1. TaMoB₂ [Amm2]: r²SCAN+SOC DOS near EF (about ±0.2 eV) 0.360 states/eV per atom, average Fermi velocity 5.754 10⁵ m/s
2. CdGa₂GeAs₄ [I4̄2m], with the lattice vectors of CdGa₂SnAs₄: HSE06 theoretical band gap 0.37 eV